Relaxed structures from a DFT study of O on Si's site at the 30° Shockley partial in Si (Fd-3m)

They can include metastable forms and reference structures, such as a clean host or a free molecule. Learned potentials proposed many of the starting structures, and made any amorphous part.

The defect in the dipole's cell (OSi575), relaxed in r2SCAN:
576
Lattice="20.5541 -18.8822 0.9265 19.5229 18.8822 -0.7957 0 0 15.3992" pbc="T T T"
Si 11.992 9.032 -0.33
Si 16.502 5.889 -0.156
Si 25.391 6.667 -0.159
Si 25.367 9.017 -0.176
Si 14.23 9.817 -0.214
Si 27.572 9.824 -0.249
Si 14.254 12.188 -0.204
Si 16.554 3.532 -0.086
Si 23.241 3.527 -0.059
Si 23.181 5.88 -0.118
Si 18.728 6.666 -0.125
Si 18.708 9.023 -0.145
Si 20.932 9.806 -0.135
Si 20.939 12.163 -0.111
Si 23.158 12.949 -0.131
Si 16.498 12.953 -0.127
Si 16.548 15.312 -0.056
Si 23.191 15.305 -0.068
Si 21.031 2.738 -0.041
Si 18.79 16.101 -0.029
Si 12.381 -0.411 0.143
Si 18.93 -0.398 0.084
Si 14.555 0.389 0.069
Si 21.139 0.385 0.069
Si 12.425 -2.778 0.27
Si 25.786 -2.746 0.253
Si 10.291 -6.034 0.444
Si 10.286 -3.725 0.441
Si 30.408 -3.355 0.39
O 33.075 -0.922 0.378
Si 30.364 -5.777 0.473
Si 8.051 -6.726 0.563
Si 32.728 -2.56 0.584
Si 5.874 -2.772 0.673
Si 5.941 -0.39 0.848
Si 3.773 0.409 0.941
Si 39.494 -0.413 1.083
Si 37.282 0.383 1.123
Si 4.056 2.763 1.164
Si 6.327 3.531 1.242
Si 6.376 5.897 1.316
Si 33.12 3.624 1.479
Si 33.143 5.958 1.495
Si 8.626 6.655 1.512
Si 28.712 6.711 1.632
Si 28.695 9.051 1.645
Si 10.877 9.86 1.561
Si 9.182 -0.622 1.72
Si 10.95 2.694 1.678
Si 30.948 2.845 1.743
Si 13.137 5.88 1.673
Si 15.356 9.035 1.722
Si 13.175 3.517 1.759
Si 26.571 3.536 1.811
Si 19.848 5.879 1.809
Si 26.517 5.89 1.753
Si 15.367 6.671 1.751
Si 22.066 6.662 1.805
Si 22.042 9.015 1.787
Si 17.589 9.809 1.775
Si 24.258 9.798 1.756
Si 24.256 12.148 1.776
Si 17.604 12.169 1.798
Si 19.834 12.954 1.821
Si 24.516 0.388 1.948
Si 17.687 2.743 1.861
Si 24.37 2.741 1.864
Si 19.905 3.524 1.87
Si 19.879 15.312 1.889
Si 22.106 16.105 1.878
Si 15.605 -0.4 2.042
Si 22.302 -0.401 1.981
Si 29.122 -0.352 2.003
Si 11.245 0.368 2.039
Si 17.812 0.39 2.004
Si 17.94 -16.133 2.108
Si 20.168 -15.326 2.085
Si 20.192 -3.535 2.113
Si 15.732 -2.754 2.13
Si 22.412 -2.754 2.117
Si 20.23 -12.969 2.158
Si 15.826 -12.155 2.213
Si 22.463 -12.18 2.169
Si 15.828 -9.807 2.237
Si 22.49 -9.818 2.197
Si 18.042 -9.026 2.197
Si 24.726 -9.034 2.24
Si 18.023 -6.673 2.182
Si 24.729 -6.67 2.216
Si 13.575 -5.906 2.249
Si 20.241 -5.89 2.17
Si 13.533 -3.552 2.196
Si 26.953 -3.509 2.207
Si 26.966 -5.875 2.289
Si 9.17 -2.882 2.332
Si 29.197 -2.694 2.28
Si 29.205 -9.841 2.392
Si 11.393 -9.066 2.362
Si 11.38 -6.727 2.379
Si 31.448 -6.631 2.436
Si 6.944 -5.955 2.505
Si 6.961 -3.617 2.547
Si 33.669 -5.81 2.594
Si 33.707 -3.403 2.632
Si 31.224 0.661 2.603
Si 7.248 0.367 2.696
Si 35.974 -2.727 2.78
Si 2.695 -0.408 2.857
Si 35.98 -0.351 2.949
Si 0.499 0.397 2.905
Si 7.474 2.708 3.149
Si 33.73 0.523 3.189
Si 34.152 2.834 3.401
Si 32.034 6.718 3.448
Si 9.746 3.436 3.533
Si 9.753 5.829 3.47
Si 11.992 9.042 3.514
Si 29.805 3.719 3.605
Si 29.796 6.028 3.574
Si 11.988 6.657 3.567
Si 27.587 9.811 3.595
Si 14.221 9.852 3.615
Si 14.231 12.237 3.615
Si 14.321 2.735 3.725
Si 27.675 2.768 3.743
Si 16.497 5.883 3.691
Si 23.191 5.879 3.727
Si 18.725 6.664 3.724
Si 25.401 6.672 3.683
Si 18.709 9.021 3.701
Si 25.374 9.022 3.67
Si 20.933 9.806 3.712
Si 20.945 12.164 3.733
Si 16.482 12.98 3.708
Si 23.168 12.95 3.714
Si 27.804 0.403 3.834
Si 21.039 2.739 3.803
Si 16.548 3.525 3.764
Si 23.248 3.525 3.783
Si 16.527 15.344 3.778
Si 23.212 15.309 3.774
Si 18.767 16.117 3.817
Si 18.971 -0.396 3.919
Si 25.604 -0.394 3.898
Si 14.444 0.385 3.949
Si 21.179 0.387 3.898
Si 21.26 -16.119 3.998
Si 23.506 -15.323 4.021
Si 19.067 -2.75 4.026
Si 12.23 -0.428 4.048
Si 16.863 -15.315 4.062
Si 16.908 -12.957 4.123
Si 23.57 -12.964 4.096
Si 19.13 -12.173 4.092
Si 19.148 -9.814 4.119
Si 21.373 -9.032 4.119
Si 21.362 -6.674 4.102
Si 16.91 -5.891 4.108
Si 23.591 -5.894 4.126
Si 16.857 -3.539 4.054
Si 23.551 -3.536 4.059
Si 12.42 -2.774 4.126
Si 25.779 -2.743 4.093
Si 25.814 -12.187 4.158
Si 25.846 -9.819 4.179
Si 14.718 -9.028 4.174
Si 14.699 -6.679 4.162
Si 28.1 -6.655 4.244
Si 12.513 -9.833 4.259
Si 28.086 -9.036 4.291
Si 10.249 -5.914 4.3
Si 30.338 -5.833 4.339
Si 10.228 -3.553 4.303
Si 30.357 -3.444 4.281
Si 8.049 -6.725 4.412
Si 5.916 -2.792 4.512
Si 32.625 -2.688 4.626
Si 6.121 -0.43 4.633
Si 3.91 0.391 4.738
Si 39.387 -0.392 4.907
Si 37.153 0.413 4.94
Si 30.902 0.672 4.993
Si 4.074 2.754 5
Si 6.34 3.519 5.074
Si 32.94 -0.382 5.178
Si 6.382 5.887 5.157
Si 33.113 3.673 5.34
Si 33.133 5.995 5.374
Si 8.629 6.646 5.357
Si 10.876 9.843 5.417
Si 10.922 2.681 5.542
Si 30.915 2.939 5.489
Si 13.127 5.872 5.522
Si 28.699 6.732 5.531
Si 28.69 9.066 5.52
Si 13.16 3.502 5.611
Si 26.507 5.9 5.609
Si 15.36 6.671 5.591
Si 22.068 6.661 5.649
Si 15.35 9.04 5.551
Si 22.042 9.014 5.632
Si 17.587 9.812 5.614
Si 24.258 9.796 5.604
Si 24.253 12.145 5.628
Si 17.603 12.174 5.628
Si 17.692 2.743 5.705
Si 24.356 2.744 5.72
Si 19.909 3.524 5.715
Si 26.551 3.547 5.66
Si 19.852 5.878 5.653
Si 19.835 12.956 5.659
Si 19.885 15.316 5.72
Si 22.114 16.108 5.712
Si 15.639 -0.401 5.847
Si 22.281 -0.4 5.847
Si 28.943 -0.352 5.777
Si 17.838 0.391 5.823
Si 24.487 0.39 5.821
Si 20.163 -15.326 5.938
Si 17.927 -16.118 5.968
Si 20.226 -12.966 6.008
Si 22.458 -12.178 6.021
Si 22.486 -9.817 6.048
Si 18.045 -9.02 6.05
Si 18.023 -6.668 6.036
Si 20.241 -5.888 6.021
Si 13.539 -3.555 6.044
Si 20.19 -3.533 5.963
Si 15.738 -2.754 5.971
Si 22.409 -2.753 5.965
Si 11.091 0.348 5.989
Si 15.828 -12.143 6.068
Si 15.829 -9.797 6.092
Si 24.721 -9.036 6.092
Si 24.719 -6.672 6.068
Si 13.581 -5.907 6.092
Si 26.953 -5.881 6.14
Si 26.926 -3.513 6.061
Si 29.159 -2.69 6.133
Si 29.202 -9.853 6.242
Si 11.392 -9.064 6.19
Si 11.383 -6.728 6.181
Si 31.449 -6.657 6.301
Si 9.147 -2.876 6.309
Si 6.94 -5.959 6.359
Si 6.945 -3.622 6.423
Si 33.691 -5.887 6.488
Si 33.73 -3.518 6.556
Si 2.733 -0.401 6.632
Si 7.087 0.392 6.645
Si 35.991 -2.758 6.655
Si 0.525 0.4 6.684
Si 36.156 -0.397 6.927
Si 9.139 -0.621 6.96
Si 7.442 2.722 7.019
Si 33.971 0.431 7.118
Si 34.158 2.794 7.218
Si 9.744 5.828 7.325
Si 32.022 6.745 7.317
Si 9.729 3.44 7.389
Si 29.818 5.95 7.434
Si 11.984 6.646 7.42
Si 11.994 9.025 7.366
Si 29.827 3.603 7.462
Si 16.503 5.889 7.532
Si 25.388 6.672 7.537
Si 18.709 9.022 7.543
Si 25.366 9.021 7.523
Si 14.235 9.805 7.473
Si 27.57 9.828 7.452
Si 14.263 12.17 7.479
Si 14.335 2.736 7.571
Si 27.653 2.776 7.592
Si 16.556 3.532 7.608
Si 23.234 3.528 7.636
Si 23.179 5.881 7.58
Si 18.73 6.665 7.568
Si 20.933 9.805 7.558
Si 20.939 12.163 7.578
Si 16.504 12.948 7.562
Si 23.16 12.949 7.563
Si 16.563 15.306 7.628
Si 23.193 15.306 7.622
Si 27.815 0.428 7.69
Si 21.027 2.739 7.655
Si 18.803 16.103 7.667
Si 21.273 -16.12 7.84
Si 12.382 -0.411 7.843
Si 18.932 -0.397 7.778
Si 25.619 -0.395 7.754
Si 14.557 0.388 7.769
Si 21.141 0.386 7.756
Si 16.856 -15.309 7.92
Si 23.517 -15.329 7.859
Si 23.574 -12.968 7.939
Si 19.131 -12.173 7.945
Si 16.85 -3.535 7.906
Si 23.538 -3.537 7.912
Si 19.06 -2.75 7.878
Si 25.763 -2.746 7.949
Si 16.908 -12.953 7.98
Si 25.819 -12.197 8.002
Si 19.148 -9.815 7.97
Si 25.844 -9.828 8.026
Si 14.712 -9.027 8.03
Si 21.372 -9.033 7.971
Si 14.689 -6.678 8.017
Si 21.359 -6.675 7.953
Si 16.901 -5.888 7.961
Si 23.586 -5.895 7.978
Si 12.427 -2.779 7.97
Si 12.494 -9.798 8.122
Si 28.083 -9.045 8.14
Si 28.09 -6.664 8.094
Si 10.293 -6.037 8.148
Si 10.287 -3.727 8.143
Si 30.33 -3.449 8.132
Si 30.325 -5.84 8.188
Si 8.05 -6.723 8.263
Si 5.876 -2.774 8.366
Si 32.6 -2.715 8.487
Si 5.934 -0.392 8.535
Si 3.762 0.408 8.621
Si 39.555 -0.412 8.758
Si 37.374 0.397 8.802
Si 4.051 2.76 8.861
Si 6.323 3.526 8.94
Si 32.808 -0.38 8.998
Si 6.371 5.89 9.015
Si 33.113 3.615 9.183
Si 33.133 5.952 9.212
Si 8.622 6.642 9.212
Si 10.875 9.832 9.264
Si 9.176 -0.622 9.417
Si 10.948 2.693 9.377
Si 30.905 2.889 9.398
Si 13.137 5.876 9.371
Si 15.371 6.659 9.444
Si 28.695 6.739 9.354
Si 15.364 9.017 9.41
Si 28.687 9.072 9.358
Si 13.175 3.513 9.458
Si 26.544 3.552 9.517
Si 19.848 5.88 9.508
Si 26.504 5.904 9.459
Si 22.066 6.662 9.505
Si 22.04 9.016 9.485
Si 17.596 9.798 9.466
Si 24.256 9.799 9.457
Si 24.253 12.149 9.474
Si 17.617 12.155 9.484
Si 19.843 12.947 9.515
Si 17.687 2.746 9.56
Si 24.35 2.746 9.568
Si 19.906 3.525 9.571
Si 19.898 15.305 9.579
Si 22.119 16.104 9.573
Si 15.61 -0.399 9.742
Si 22.273 -0.401 9.687
Si 28.828 -0.379 9.67
Si 11.241 0.366 9.738
Si 17.82 0.392 9.704
Si 24.472 0.392 9.659
Si 17.962 -16.118 9.808
Si 20.185 -15.32 9.784
Si 20.185 -3.536 9.814
Si 15.734 -2.753 9.831
Si 22.402 -2.754 9.818
Si 20.237 -12.964 9.857
Si 15.822 -12.156 9.923
Si 22.467 -12.181 9.869
Si 15.825 -9.807 9.943
Si 22.487 -9.821 9.898
Si 18.041 -9.027 9.9
Si 24.719 -9.043 9.941
Si 18.021 -6.673 9.884
Si 24.711 -6.681 9.918
Si 20.238 -5.891 9.871
Si 13.534 -3.551 9.897
Si 26.904 -3.53 9.913
Si 13.577 -5.904 9.953
Si 26.942 -5.894 9.992
Si 9.168 -2.882 10.031
Si 29.127 -2.711 9.988
Si 30.885 0.621 9.968
Si 29.199 -9.858 10.093
Si 11.392 -9.064 10.081
Si 11.381 -6.725 10.089
Si 31.451 -6.669 10.142
Si 6.943 -5.955 10.207
Si 6.958 -3.616 10.247
Si 33.705 -5.925 10.32
Si 33.755 -3.565 10.369
Si 7.236 0.365 10.391
Si 36.018 -2.789 10.485
Si 2.718 -0.409 10.552
Si 0.531 0.396 10.602
Si 36.293 -0.436 10.704
Si 34.138 0.377 10.808
Si 7.469 2.704 10.849
Si 34.197 2.751 11.049
Si 9.743 3.429 11.233
Si 9.75 5.821 11.172
Si 32.039 6.688 11.172
Si 11.994 9.024 11.218
Si 29.795 3.713 11.293
Si 29.792 6.021 11.278
Si 11.987 6.644 11.269
Si 14.238 9.792 11.321
Si 27.582 9.815 11.31
Si 14.269 12.152 11.323
Si 14.321 2.736 11.426
Si 27.656 2.77 11.437
Si 16.497 5.884 11.393
Si 23.187 5.881 11.433
Si 18.725 6.663 11.425
Si 25.397 6.674 11.393
Si 18.709 9.021 11.402
Si 25.37 9.025 11.376
Si 20.933 9.805 11.413
Si 20.946 12.162 11.435
Si 16.508 12.931 11.409
Si 23.168 12.95 11.416
Si 21.036 2.741 11.509
Si 16.549 3.525 11.465
Si 23.244 3.527 11.494
Si 16.579 15.285 11.466
Si 23.213 15.308 11.476
Si 18.804 16.098 11.515
Si 18.971 -0.395 11.628
Si 25.533 -0.399 11.625
Si 14.445 0.386 11.648
Si 21.18 0.388 11.617
Si 27.701 0.405 11.565
Si 21.265 -16.12 11.703
Si 23.508 -15.325 11.724
Si 19.066 -2.75 11.73
Si 12.229 -0.427 11.747
Si 16.878 -15.325 11.761
Si 16.915 -12.967 11.826
Si 23.57 -12.966 11.798
Si 19.134 -12.177 11.793
Si 19.146 -9.82 11.821
Si 21.37 -9.036 11.821
Si 21.355 -6.679 11.805
Si 16.908 -5.894 11.811
Si 23.581 -5.9 11.829
Si 16.857 -3.54 11.756
Si 23.532 -3.543 11.764
Si 12.418 -2.773 11.826
Si 25.751 -2.747 11.802
Si 25.813 -12.192 11.859
Si 25.841 -9.825 11.88
Si 14.716 -9.035 11.88
Si 14.698 -6.683 11.866
Si 28.091 -6.669 11.941
Si 12.517 -9.853 11.974
Si 28.082 -9.047 11.991
Si 10.245 -5.909 12.004
Si 30.329 -5.856 12.029
Si 10.225 -3.549 12.004
Si 30.34 -3.473 11.963
Si 8.046 -6.721 12.119
Si 5.916 -2.792 12.215
Si 32.631 -2.783 12.275
Si 6.119 -0.429 12.339
Si 3.908 0.39 12.449
Si 30.944 0.593 12.419
Si 32.987 -0.466 12.644
Si 39.493 -0.415 12.641
Si 37.301 0.382 12.682
Si 4.074 2.753 12.704
Si 6.339 3.518 12.776
Si 6.382 5.886 12.858
Si 33.15 3.526 13.042
Si 30.936 2.836 13.114
Si 33.153 5.888 13.073
Si 8.628 6.643 13.059
Si 10.874 9.836 13.116
Si 10.921 2.68 13.243
Si 13.127 5.869 13.227
Si 28.709 6.709 13.245
Si 28.694 9.05 13.227
Si 13.159 3.501 13.313
Si 26.51 5.893 13.316
Si 15.362 6.662 13.302
Si 15.355 9.026 13.271
Si 22.039 9.015 13.337
Si 17.591 9.803 13.324
Si 24.254 9.797 13.309
Si 24.25 12.146 13.332
Si 17.61 12.163 13.346
Si 29.002 -0.358 13.403
Si 17.69 2.745 13.409
Si 24.364 2.741 13.428
Si 19.907 3.526 13.42
Si 26.562 3.539 13.371
Si 19.849 5.88 13.358
Si 22.066 6.663 13.354
Si 19.84 12.949 13.367
Si 19.891 15.306 13.433
Si 22.118 16.106 13.42
Si 15.638 -0.4 13.548
Si 17.835 0.392 13.529
Si 20.164 -15.328 13.646
Si 22.287 -0.401 13.575
Si 24.497 0.389 13.57
Si 17.933 -16.135 13.675
Si 20.228 -12.971 13.712
Si 22.459 -12.179 13.724
Si 22.487 -9.819 13.749
Si 18.019 -6.678 13.739
Si 20.237 -5.893 13.724
Si 13.538 -3.555 13.744
Si 20.187 -3.537 13.668
Si 15.736 -2.754 13.672
Si 22.406 -2.755 13.675
Si 11.09 0.349 13.689
Si 15.823 -12.175 13.769
Si 15.824 -9.821 13.794
Si 18.038 -9.034 13.751
Si 24.722 -9.035 13.793
Si 24.722 -6.672 13.768
Si 13.579 -5.908 13.792
Si 26.957 -5.878 13.837
Si 26.928 -3.512 13.754
Si 29.161 -2.688 13.811
Si 29.202 -9.856 13.942
Si 11.391 -9.067 13.89
Si 11.382 -6.729 13.881
Si 31.449 -6.665 13.993
Si 9.144 -2.872 14.011
Si 6.936 -5.956 14.064
Si 6.942 -3.619 14.128
Si 33.707 -5.955 14.163
Si 33.781 -3.613 14.175
Si 36.035 -2.817 14.317
Si 2.749 -0.405 14.362
Si 0.545 0.393 14.432
Si 7.086 0.394 14.351
Si 36.189 -0.459 14.581
Si 9.139 -0.619 14.663
Si 33.916 0.086 14.716
Si 7.444 2.724 14.72
Si 34.087 2.56 14.973
Si 9.745 5.83 15.026
Si 32.036 6.713 14.991
Si 9.73 3.442 15.09
Si 29.888 3.505 15.147
Si 29.85 5.878 15.123
Si 11.984 6.651 15.122
Si 14.334 2.736 15.272
Si 27.692 2.749 15.289
Si 27.979 0.411 15.409
Si 21.275 -16.121 15.547
Si 25.728 -0.392 15.471
Si 16.785 -15.404 15.625
Si 23.519 -15.325 15.564
Si 23.579 -12.963 15.641
Si 19.106 -12.207 15.644
Si 16.848 -3.537 15.606
Si 23.553 -3.534 15.613
Si 19.058 -2.752 15.58
Si 16.878 -13.02 15.678
Si 25.825 -12.187 15.704
Si 19.137 -9.839 15.67
Si 25.856 -9.813 15.726
Si 14.711 -9.034 15.724
Si 21.364 -9.043 15.67
Si 14.687 -6.684 15.714
Si 21.36 -6.681 15.653
Si 16.899 -5.892 15.66
Si 23.59 -5.895 15.678
Si 12.498 -9.821 15.807
Si 28.098 -9.019 15.838
Si 28.12 -6.628 15.787
